linear response in r2SCAN run on monoclinic Ba₆IrAu in #5 finished: electron-phonon coupling λ in r2SCAN = 0.14
linear response in r2SCAN run on rhombohedral SrPd₂Sn in #166 finished: electron-phonon coupling λ in r2SCAN = 0.38
linear response in r2SCAN run on Co2Be9B in R3m finished: electron-phonon coupling λ in r2SCAN = 0.27
linear response in r2SCAN run on K2Na2Ta3WO12 in R3m finished: electron-phonon coupling λ in r2SCAN = 0.29